Relaxed structures from a DFT study of the reaction W(CO)5* → W(CO)4* + CO* (further dissociation; following W(CO)6 → W(CO)5* + CO*; the grafted W is bonded to four W of the surface) on bare W(110)

They can include metastable forms and reference structures, such as a clean host or a free molecule. Learned potentials proposed many of the starting structures, and made any amorphous part.

A slab (C6O6W65), relaxed in r2SCAN+rVV10 with the first 32 atoms held:
77
Lattice="10.9511 0 0 -3.6504 10.3248 0 0 0 25" pbc="T T F"
W 0.913 1.291 6
W 3.65 1.291 6
W 6.388 1.291 6
W 9.126 1.291 6
W 0 3.872 6
W 2.738 3.872 6
W 5.475 3.872 6
W 8.213 3.872 6
W -0.913 6.453 6
W 1.825 6.453 6
W 4.563 6.453 6
W 7.301 6.453 6
W -1.825 9.034 6
W 0.913 9.034 6
W 3.65 9.034 6
W 6.388 9.034 6
W 0 0 8.235
W 2.738 0 8.235
W 5.476 0 8.235
W 8.213 0 8.235
W -0.913 2.581 8.235
W 1.825 2.581 8.235
W 4.563 2.581 8.235
W 7.301 2.581 8.235
W -1.825 5.162 8.235
W 0.913 5.162 8.235
W 3.65 5.162 8.235
W 6.388 5.162 8.235
W -2.738 7.744 8.235
W 0 7.744 8.235
W 2.738 7.744 8.235
W 5.475 7.744 8.235
W 4.564 6.503 10.449
W 0.883 1.28 10.46
W 3.642 1.297 10.485
W 6.374 1.301 10.49
W 9.111 1.306 10.468
W 0.027 3.867 10.487
W 2.748 3.858 10.487
W 5.477 3.876 10.478
W 8.242 3.876 10.458
W -0.89 6.438 10.485
W 1.835 6.429 10.474
W 7.308 6.457 10.464
W -1.824 9.027 10.464
W 0.92 9.004 10.467
W 3.633 9.042 10.474
W 6.376 9.048 10.494
W 5.376 0.028 12.64
W 7.255 2.665 12.644
W -1.789 5.157 12.606
W 3.743 5.248 12.605
W 6.426 5.178 12.612
W -2.729 7.741 12.635
W 0.015 7.697 12.606
W 5.536 7.741 12.621
W -3.624 10.277 12.623
W -0.93 10.308 12.615
W 1.814 2.492 12.659
W 9.985 2.552 12.736
W 0.928 5.124 12.728
W 2.728 7.766 12.775
W 4.577 10.302 12.752
W 4.535 2.592 12.872
C 3.105 3.757 13.909
C 8.579 1.698 14.193
C 3.107 9.423 14.183
O 1.807 3.815 14.334
O 9.662 2.198 14.74
W 6.577 1.168 14.832
O 2.92 8.247 14.751
C 6.344 3.038 15.638
C 4.757 0.728 15.672
O 6.234 4.063 16.138
O 3.774 0.474 16.2
C 7.53 0.512 16.514
O 8.094 0.124 17.424

A slab (C6O6W65), relaxed in r2SCAN+rVV10 with the first 32 atoms held:
77
Lattice="10.9511 0 0 -3.6504 10.3248 0 0 0 25" pbc="T T F"
W 0.913 1.291 6
W 3.65 1.291 6
W 6.388 1.291 6
W 9.126 1.291 6
W 0 3.872 6
W 2.738 3.872 6
W 5.475 3.872 6
W 8.213 3.872 6
W -0.913 6.453 6
W 1.825 6.453 6
W 4.563 6.453 6
W 7.301 6.453 6
W -1.825 9.034 6
W 0.913 9.034 6
W 3.65 9.034 6
W 6.388 9.034 6
W 0 0 8.235
W 2.738 0 8.235
W 5.476 0 8.235
W 8.213 0 8.235
W -0.913 2.581 8.235
W 1.825 2.581 8.235
W 4.563 2.581 8.235
W 7.301 2.581 8.235
W -1.825 5.162 8.235
W 0.913 5.162 8.235
W 3.65 5.162 8.235
W 6.388 5.162 8.235
W -2.738 7.744 8.235
W 0 7.744 8.235
W 2.738 7.744 8.235
W 5.475 7.744 8.235
W 6.353 1.261 10.443
W -0.892 6.475 10.449
W 0.892 1.305 10.479
W 3.636 1.275 10.471
W 9.11 1.3 10.497
W -0.009 3.88 10.512
W 2.75 3.866 10.498
W 5.483 3.875 10.506
W 8.222 3.891 10.464
W 1.866 6.439 10.495
W 4.597 6.449 10.461
W 7.324 6.467 10.46
W -1.834 9.048 10.474
W 0.902 9.015 10.453
W 3.631 9.031 10.494
W 6.387 9.044 10.474
W 2.707 0.019 12.607
W 10.922 0.039 12.642
W 0.87 5.223 12.638
W 0.005 7.739 12.602
W 2.762 7.724 12.624
W 5.487 7.725 12.621
W -2.724 7.767 12.618
W 4.609 10.275 12.633
W 7.239 2.446 12.651
W 4.504 2.546 12.668
W 1.811 2.575 12.705
W 10.002 2.588 12.724
W -1.842 5.229 12.663
W 6.447 5.237 12.717
W 3.713 5.123 12.814
W 1.787 10.292 12.755
C 7.832 4.013 13.974
C 2.409 4.411 14.075
C 5.914 1.563 14.189
O 9.18 3.932 14.318
O 1.36 3.886 14.554
O 5.744 0.384 14.744
W 5.867 3.621 14.868
C 5.601 5.481 15.686
C 4.229 3.018 15.929
O 5.436 6.486 16.215
C 7.038 2.985 16.39
O 3.352 2.631 16.552
O 7.741 2.614 17.209

A slab (C6O6W65), relaxed in r2SCAN+rVV10 with the first 32 atoms held:
77
Lattice="10.9511 0 0 -3.6504 10.3248 0 0 0 25" pbc="T T F"
W 0.913 1.291 6
W 3.65 1.291 6
W 6.388 1.291 6
W 9.126 1.291 6
W 0 3.872 6
W 2.738 3.872 6
W 5.476 3.872 6
W 8.213 3.872 6
W -0.913 6.453 6
W 1.825 6.453 6
W 4.563 6.453 6
W 7.301 6.453 6
W -1.825 9.034 6
W 0.913 9.034 6
W 3.65 9.034 6
W 6.388 9.034 6
W 0 0 8.235
W 2.738 0 8.235
W 5.476 0 8.235
W 8.213 0 8.235
W -0.913 2.581 8.235
W 1.825 2.581 8.235
W 4.563 2.581 8.235
W 7.301 2.581 8.235
W -1.825 5.162 8.235
W 0.913 5.162 8.235
W 3.65 5.162 8.235
W 6.388 5.162 8.235
W -2.738 7.744 8.235
W 0 7.744 8.235
W 2.738 7.744 8.235
W 5.476 7.744 8.235
W -0.018 3.831 10.444
W 0.888 1.279 10.464
W 3.642 1.299 10.478
W 6.359 1.293 10.464
W 9.096 1.289 10.474
W 2.735 3.88 10.491
W 5.468 3.876 10.495
W 8.227 3.868 10.47
W -0.896 6.447 10.498
W 1.835 6.466 10.476
W 4.57 6.476 10.459
W 7.307 6.453 10.474
W -1.8 9.016 10.482
W 0.925 9.024 10.504
W 6.401 9.033 10.475
W 3.67 9.053 10.451
W 8.209 0.004 12.613
W 5.462 0.058 12.609
W 1.842 2.501 12.647
W 6.371 5.196 12.632
W 9.091 5.195 12.617
W -2.689 7.737 12.646
W 5.487 7.765 12.62
W -0.885 10.297 12.63
W 7.308 10.297 12.6
W 4.524 2.619 12.733
W 7.276 2.595 12.709
W 0.827 5.081 12.651
W 3.71 5.233 12.701
W 2.797 7.769 12.667
W 10.036 2.556 12.781
W 0.024 7.752 12.766
C 2.073 6.144 13.974
C 0.551 3.356 14.239
O 1.603 7.399 14.353
C 7.11 2.785 14.719
O -0.559 2.927 14.772
W 2.453 4.116 14.834
C 4.196 4.83 15.662
C 2.872 2.343 15.753
O 7.04 2.873 15.866
O 5.116 5.238 16.209
O 3.083 1.364 16.31
C 1.404 4.805 16.432
O 0.771 5.204 17.291

A slab (C6O6W65), relaxed in r2SCAN+rVV10 with the first 32 atoms held:
77
Lattice="10.9511 0 0 -3.6504 10.3248 0 0 0 25" pbc="T T F"
W 0.913 1.291 6
W 3.65 1.291 6
W 6.388 1.291 6
W 9.126 1.291 6
W 0 3.872 6
W 2.738 3.872 6
W 5.475 3.872 6
W 8.213 3.872 6
W -0.913 6.453 6
W 1.825 6.453 6
W 4.563 6.453 6
W 7.301 6.453 6
W -1.825 9.034 6
W 0.913 9.034 6
W 3.65 9.034 6
W 6.388 9.034 6
W 0 0 8.235
W 2.738 0 8.235
W 5.476 0 8.235
W 8.213 0 8.235
W -0.913 2.581 8.235
W 1.825 2.581 8.235
W 4.563 2.581 8.235
W 7.301 2.581 8.235
W -1.825 5.162 8.235
W 0.913 5.162 8.235
W 3.65 5.162 8.235
W 6.388 5.162 8.235
W -2.738 7.744 8.235
W 0 7.744 8.235
W 2.738 7.744 8.235
W 5.475 7.744 8.235
W 6.38 1.273 10.422
W 2.719 3.825 10.443
W 0.884 1.295 10.493
W 3.621 1.259 10.472
W 9.106 1.313 10.492
W -0.009 3.861 10.518
W 5.475 3.877 10.475
W 8.215 3.9 10.492
W 1.851 6.439 10.482
W -0.897 6.47 10.458
W 4.582 6.461 10.483
W 7.324 6.487 10.462
W -1.829 9.04 10.467
W 0.923 9.007 10.483
W 3.659 9.023 10.507
W 6.398 9.063 10.451
W 8.22 0.034 12.642
W 10.903 0.051 12.625
W 4.561 2.506 12.61
W 7.217 2.523 12.647
W 3.592 5.066 12.63
W 0.918 5.196 12.613
W 0.04 7.698 12.607
W -2.726 7.779 12.599
W -1.829 5.214 12.725
W 6.474 5.288 12.734
W 5.535 7.787 12.682
W 1.855 10.247 12.687
W -0.977 10.319 12.65
W 1.807 2.601 12.83
W 10.02 2.617 12.764
W 2.782 7.715 12.769
C 4.871 6.038 13.98
C 7.622 4.007 14.05
C 3.428 3.252 14.335
C 0.641 10.272 14.269
O 8.986 3.995 14.4
O 4.395 7.292 14.361
W 5.336 4.006 14.731
O 2.296 2.852 14.824
O -0.287 10.308 15.026
C 6.013 2.477 15.912
C 4.511 4.784 16.41
O 6.381 1.64 16.596
O 4.006 5.231 17.332

A slab (C6O6W65), relaxed in r2SCAN+rVV10 with the first 32 atoms held:
77
Lattice="10.9511 0 0 -3.6504 10.3248 0 0 0 25" pbc="T T F"
W 0.913 1.291 6
W 3.65 1.291 6
W 6.388 1.291 6
W 9.126 1.291 6
W 0 3.872 6
W 2.738 3.872 6
W 5.475 3.872 6
W 8.213 3.872 6
W -0.913 6.453 6
W 1.825 6.453 6
W 4.563 6.453 6
W 7.301 6.453 6
W -1.825 9.034 6
W 0.913 9.034 6
W 3.65 9.034 6
W 6.388 9.034 6
W 0 0 8.235
W 2.738 0 8.235
W 5.476 0 8.235
W 8.213 0 8.235
W -0.913 2.581 8.235
W 1.825 2.581 8.235
W 4.563 2.581 8.235
W 7.301 2.581 8.235
W -1.825 5.162 8.235
W 0.913 5.162 8.235
W 3.65 5.162 8.235
W 6.388 5.162 8.235
W -2.738 7.744 8.235
W 0 7.744 8.235
W 2.738 7.744 8.235
W 5.475 7.744 8.235
W 6.378 1.292 10.424
W 2.726 3.832 10.44
W 0.893 1.285 10.477
W 3.629 1.264 10.474
W 9.096 1.314 10.494
W 0.004 3.854 10.502
W 5.477 3.869 10.482
W 8.209 3.893 10.497
W 1.843 6.449 10.477
W -0.904 6.459 10.47
W 4.579 6.465 10.48
W 7.319 6.475 10.469
W -1.829 9.032 10.47
W 0.92 9.01 10.485
W 3.66 9.032 10.514
W 6.398 9.057 10.451
W 8.22 0.047 12.631
W 10.915 0.032 12.618
W 4.554 2.519 12.634
W 3.602 5.108 12.599
W 0.919 5.195 12.601
W 0.049 7.711 12.619
W -2.735 7.752 12.611
W -0.864 2.587 12.693
W -1.833 5.213 12.702
W 6.448 5.269 12.72
W 5.521 7.765 12.69
W -0.968 10.311 12.653
W 1.854 10.28 12.689
W 1.84 2.577 12.776
W 7.268 2.617 12.751
W 2.773 7.738 12.759
C 8.428 3.471 14.085
C 4.904 6.068 14.051
C 3.339 3.281 14.324
C 0.651 10.304 14.28
O 4.346 7.312 14.362
O 9.463 3.968 14.615
O 2.18 2.92 14.784
W 5.12 4.081 14.801
O -0.281 10.319 15.033
C 5.847 2.569 15.982
C 4.169 4.804 16.433
O 6.218 1.728 16.663
O 3.594 5.222 17.328

A slab (C6O6W65), relaxed in r2SCAN+rVV10 with the first 32 atoms held:
77
Lattice="10.9511 0 0 -3.6504 10.3248 0 0 0 25" pbc="T T F"
W 0.913 1.291 6
W 3.65 1.291 6
W 6.388 1.291 6
W 9.126 1.291 6
W 0 3.872 6
W 2.738 3.872 6
W 5.475 3.872 6
W 8.213 3.872 6
W -0.913 6.453 6
W 1.825 6.453 6
W 4.563 6.453 6
W 7.301 6.453 6
W -1.825 9.034 6
W 0.913 9.034 6
W 3.65 9.034 6
W 6.388 9.034 6
W 0 0 8.235
W 2.738 0 8.235
W 5.476 0 8.235
W 8.213 0 8.235
W -0.913 2.581 8.235
W 1.825 2.581 8.235
W 4.563 2.581 8.235
W 7.301 2.581 8.235
W -1.825 5.162 8.235
W 0.913 5.162 8.235
W 3.65 5.162 8.235
W 6.388 5.162 8.235
W -2.738 7.744 8.235
W 0 7.744 8.235
W 2.738 7.744 8.235
W 5.475 7.744 8.235
W 6.379 1.302 10.446
W 2.72 3.82 10.439
W 6.395 9.057 10.436
W 0.904 1.276 10.463
W 3.63 1.259 10.476
W 9.098 1.315 10.488
W -0.009 3.868 10.513
W 5.476 3.874 10.47
W 8.205 3.903 10.506
W 1.846 6.443 10.491
W -0.89 6.457 10.467
W 4.565 6.475 10.464
W 7.338 6.488 10.454
W -1.821 9.03 10.467
W 0.926 9.014 10.488
W 3.654 9.035 10.514
W 8.231 0.039 12.632
W 10.926 0.011 12.595
W 4.565 2.514 12.635
W -0.881 2.564 12.634
W 3.567 5.072 12.638
W 0.865 5.175 12.639
W 6.413 5.308 12.612
W 0.042 7.685 12.622
W -2.728 7.78 12.59
W 5.519 7.78 12.668
W -0.963 10.308 12.664
W 1.841 10.265 12.706
W 1.825 2.559 12.805
W 7.288 2.603 12.831
W 2.762 7.733 12.764
W 9.078 5.182 12.863
C 4.776 6.101 13.997
C 4.287 0.008 14.293
C 3.402 3.327 14.318
C 8.305 1.83 14.382
C 7.426 4.338 14.351
O 4.355 7.373 14.366
W 5.313 4.161 14.614
O 2.259 2.855 14.766
O 8.584 4.776 14.801
O 3.327 0.013 15.012
O 8.788 1.517 15.404
C 5.376 4.475 16.649
O 5.441 4.686 17.769

A slab (C6O6W65), relaxed in r2SCAN+rVV10 with the first 32 atoms held:
77
Lattice="10.9511 0 0 -3.6504 10.3248 0 0 0 25" pbc="T T F"
W 0.913 1.291 6
W 3.65 1.291 6
W 6.388 1.291 6
W 9.126 1.291 6
W 0 3.872 6
W 2.738 3.872 6
W 5.475 3.872 6
W 8.213 3.872 6
W -0.913 6.453 6
W 1.825 6.453 6
W 4.563 6.453 6
W 7.301 6.453 6
W -1.825 9.034 6
W 0.913 9.034 6
W 3.65 9.034 6
W 6.388 9.034 6
W 0 0 8.235
W 2.738 0 8.235
W 5.476 0 8.235
W 8.213 0 8.235
W -0.913 2.581 8.235
W 1.825 2.581 8.235
W 4.563 2.581 8.235
W 7.301 2.581 8.235
W -1.825 5.162 8.235
W 0.913 5.162 8.235
W 3.65 5.162 8.235
W 6.388 5.162 8.235
W -2.738 7.744 8.235
W 0 7.744 8.235
W 2.738 7.744 8.235
W 5.475 7.744 8.235
W 2.724 3.823 10.439
W 7.331 6.495 10.444
W 6.393 9.061 10.447
W 3.626 1.249 10.468
W 0.885 1.287 10.466
W 6.379 1.289 10.475
W 9.113 1.318 10.5
W -0.007 3.863 10.516
W 5.478 3.881 10.469
W 8.209 3.894 10.498
W 1.848 6.437 10.486
W -0.898 6.463 10.464
W 4.577 6.468 10.469
W -1.827 9.037 10.471
W 0.924 9.008 10.478
W 3.642 9.039 10.525
W 8.239 0.039 12.635
W 10.929 0.028 12.617
W 4.541 2.497 12.611
W 3.617 5.075 12.618
W 0.902 5.194 12.616
W 0.018 7.693 12.611
W -2.731 7.774 12.602
W -0.973 10.289 12.606
W 7.218 2.607 12.689
W 10.034 2.577 12.688
W -1.818 5.196 12.731
W 6.481 5.327 12.656
W 5.534 7.77 12.687
W 1.792 2.583 12.805
W 2.766 7.7 12.756
W 1.808 10.265 12.865
C 4.882 6.044 14.007
C 3.406 3.308 14.261
O 8.759 3.743 14.276
C 7.407 4.062 14.257
C 4.256 0.309 14.443
O 4.402 7.288 14.384
C 3.081 9.803 14.359
W 5.347 4.085 14.629
O 2.256 2.925 14.77
O 3.718 9.723 15.346
O 3.665 0.4 15.445
C 4.654 4.583 16.486
O 4.227 4.862 17.507

A slab (C6O6W65), relaxed in r2SCAN+rVV10 with the first 32 atoms held:
77
Lattice="10.9511 0 0 -3.6504 10.3248 0 0 0 25" pbc="T T F"
W 0.913 1.291 6
W 3.65 1.291 6
W 6.388 1.291 6
W 9.126 1.291 6
W 0 3.872 6
W 2.738 3.872 6
W 5.476 3.872 6
W 8.213 3.872 6
W -0.913 6.453 6
W 1.825 6.453 6
W 4.563 6.453 6
W 7.301 6.453 6
W -1.825 9.034 6
W 0.913 9.034 6
W 3.65 9.034 6
W 6.388 9.034 6
W 0 0 8.235
W 2.738 0 8.235
W 5.476 0 8.235
W 8.213 0 8.235
W -0.913 2.581 8.235
W 1.825 2.581 8.235
W 4.563 2.581 8.235
W 7.301 2.581 8.235
W -1.825 5.162 8.235
W 0.913 5.162 8.235
W 3.65 5.162 8.235
W 6.388 5.162 8.235
W -2.738 7.744 8.235
W 0 7.744 8.235
W 2.738 7.744 8.235
W 5.476 7.744 8.235
W 6.397 1.299 10.449
W 2.727 3.826 10.445
W -0.91 6.446 10.449
W 7.321 6.499 10.447
W 0.898 1.281 10.46
W 3.627 1.26 10.462
W 9.12 1.334 10.484
W 0.004 3.856 10.517
W 5.481 3.88 10.473
W 8.204 3.897 10.502
W 1.825 6.446 10.499
W 4.574 6.467 10.474
W -1.803 9.028 10.478
W 0.927 9.009 10.483
W 3.644 9.018 10.5
W 6.386 9.069 10.455
W -0.006 0.024 12.617
W 2.696 0.001 12.608
W 4.54 2.48 12.619
W 3.616 5.082 12.626
W 0.895 5.193 12.613
W -2.732 7.775 12.597
W 8.234 0.028 12.691
W -0.905 2.568 12.676
W 7.188 2.567 12.711
W 9.115 5.185 12.696
W 6.47 5.336 12.669
W 0.007 7.695 12.725
W 2.795 7.709 12.732
W 5.517 7.784 12.716
W 1.795 10.25 12.716
W 1.805 2.561 12.825
C 4.875 6.039 14.032
C 0.922 9.16 14.125
O 8.737 3.676 14.22
C 7.393 4.051 14.237
C 3.413 3.284 14.276
O 4.381 7.289 14.4
C 7.805 0.335 14.648
W 5.337 4.074 14.641
O 2.245 2.939 14.781
O 0.29 8.354 14.841
O 7.611 0.493 15.774
C 4.644 4.561 16.499
O 4.219 4.837 17.522
